Calculated properties

Q: What does ωB97M-V//r2SCAN+rVV10 with a CCSD(T) cluster correction give for the etch step (*NH)(*O)2SiF + HF(g) + HF(g) → (*O)2SiF2···*NH2 + HF(g) (HF adding across the Si-N back bond, with a second HF as the proton's relay; NH in place of one of the site's O neighbours) on OH-covered SiO2 (101) surface (α-cristobalite model) with 4.9 (Si-O)3Si-OH groups per nm² (1.63 nm² surface cell) (remark: not checked against measurements; a better way to the gas may need less)?
A: The desorption energy of the gaseous product is 0.44 eV.

Task: estimate the scalar-relativistic ωB97M-V result for an isolated pair of neutral Al and Ta atoms (lowest electronic state found, spin-unrestricted) (remark: unlike r2SCAN's).
Answer: net number of unpaired spins (1.6 Å apart) 0.00, net number of unpaired spins (1.8 Å apart) 0.00, net number of unpaired spins (2 Å apart) 0.00, net number of unpaired spins (2.2 Å apart) 4 and net number of unpaired spins (2.4 Å apart) 4

Q: What does scalar-relativistic r2SCAN give for an isolated pair of neutral N and Fe atoms (lowest electronic state found, the interaction energy over the bare nuclei's repulsion) (remark: not checked against measurements)?
A: The screening function (0.125 Å apart) is 0.427, the screening function (0.15 Å apart) is 0.372, the screening function (0.2 Å apart) is 0.283, the screening function (0.25 Å apart) is 0.218, the screening function (0.3 Å apart) is 0.172 and the screening function (0.35 Å apart) is 0.139.

Task: estimate the LAK on r2SCAN geometries result for an O atom (neighbours In at 2.14 Å (which has 6 O), In at 2.16 Å (4 O), In at 2.21 Å (5 O); 2.85 Å from the defect) at an O vacancy (charge +1; the missing O was bonded to 2 In and 1 Ga; nearest metals In at 2.1 Å, In at 2.3 Å, Ga at 3.3 Å, In at 3.4 Å and In at 3.6 Å) in non-crystalline In-Ga oxide of metal composition In:Ga = 1:1 (remark: not checked against measurements; a learned potential made the glass; it may ionize in a larger cell; this form is never the stable one in HSE06).
Answer: isotropic ¹⁷O hyperfine coupling -62.6 MHz, principal ¹⁷O hyperfine value (smallest in size) -53.4 MHz, principal ¹⁷O hyperfine value (middle in size) -53.6 MHz and principal ¹⁷O hyperfine value (largest in size) -80.8 MHz

Q: What does HSE06 on r2SCAN geometries give for W-doped In2O3 (Ia-3, 6.25% of In sites substituted, 1.9×10²¹ cm⁻³) (periodic supercell, dopant charge state q = 0, site next to 6 O, undoped r2SCAN cell parameters, site point group 2, SOC not included) (remark: not checked against measurements; another form is close in energy, and other methods may prefer it)?
A: The shift on doping of the lowest level into which the conduction band edge splits (majority spin) is -0.100 eV, the spectral weight of the lowest level into which the conduction band edge splits (majority spin) is 88 %, the shift on doping of the second-lowest level into which the conduction band edge splits (majority spin) is 0.324 eV and the spectral weight of the second-lowest level into which the conduction band edge splits (majority spin) is 7 %.

Task: estimate the ωB97M-V//r2SCAN+rVV10 result for atomic Cl adsorbed on Si0.5Ge0.5(100)-(2×1), with one H on each dimer atom (coverage of 0.82 nm⁻²) (remark: not checked against measurements; one random arrangement of the alloy; a bond of the surface opens).
Answer: adsorption energy (negative if bound) -2.15 eV and adsorption energy (against half a free Cl2 molecule) -0.90 eV

Task: estimate the rev-vdW-DF2//r2SCAN+rVV10 result for the reaction C2H2(g) → C2H2* (addition to dangling bonds; one C atom bonds to each site) at two top atoms that surface each other across a trough (bare Si and bare Si) on Si(110) surface with all other surface sites capped by H (1.25 nm² surface cell) (remark: r2SCAN+rVV10 missed its lab check on barriers; its electronic state is in doubt).
Answer: activation barrier (from the adsorbed state) 0.05 eV and overall barrier (largest rise from any state to a later one) 0.05 eV

Task: estimate the PBEsol on r2SCAN+rVV10 geometries result for a free-standing (001) film of 6 cation layers cut from polar orthorhombic (Pca21) ZrO2 (polar axis c, with 1 × (O²⁻ added on the positive face and O²⁻ taken off on the negative face) per 27 Å² cell, faces named by its polarization as cut) (remark: not checked against measurements; the film left that phase as it relaxed, and what it became depends on the search; rough, as the bare film leaves this phase).
Answer: energy change from the bare film (per pair of charges put on the faces, negative if favorable) -0.112 eV

Q: What does B3LYP-D4/C-PCM give for the transition state in the aqueous cleavage of the Ge-H bond of GeH(GeH3)2-H (a cluster model of germanium) by HCl (3 further explicit waters, etchant at 1 mol/L, its parts already together, direct path with no adduct; at this point: Ge-Cl forms, Ge-H breaks and 2 H transfers)?
A: The Ge-H distance (bond to the leaving group) is 1.787 Å, the magnitude of the imaginary frequency is 766 cm-1, the Ge-Cl distance (forming bond) is 2.717 Å and the angle between the forming bond and the bond to the leaving group is 177 degrees.

Task: estimate the r2SCAN meta-GGA result for L12 MgAg3 (space group Pm-3m) (r2SCAN structure).
Answer: mean Fermi velocity 14.0 ×10⁵ m/s

Q: What does r2SCAN with HSE06 band edges give for the Au_Ti defect in rutile TiO2 (space group P42/mnm) (remark: a further charge may be stable)?
A: The highest stable charge is 1 e and the lowest stable charge is -3 e.

Q: What does r2SCAN meta-GGA give for interstitial Ni in 4H-SiC (space group P63mc) (net spin 1 μB at charge +1 and 0 μB at charge 0) (remark: this method missed its lab check)?
A: The transition level above valence band (+1/0) is 0.22 eV and the transition level below conduction band (+1/0) is 2.39 eV.